DFT results

optB88-vdW predicts that TiMoCN (space group R3m) has a density of states within about 0.2 eV of the Fermi energy of 0.400 states/eV per atom and an average electron speed at the Fermi level of 5.092 10⁵ m/s.

LDA predicts that Pb<sub>4</sub>S<sub>3</sub>Se (space group R-3m) (-2.4% uniaxial strain along [0001]) has a computed VBM–CBM gap of 0.00 eV.

GW (G0W0@PBEsol) predicts that bismuth scandate (BiScO<sub>3</sub>) (space group R3c) (at 5 GPa) has a computed VBM–CBM gap of 4.05 eV.

PBE gives Nb<sub>2</sub>W<sub>5</sub> (space group C2/m) (-1.5% biaxial strain in the (010) plane) a density of states within about 0.2 eV of the Fermi energy of 0.426 states/eV per atom, an energy relative to the unstrained structure of 10.76 meV/atom and an average of the two in-plane principal stresses (tension taken as positive) of -7.183 GPa.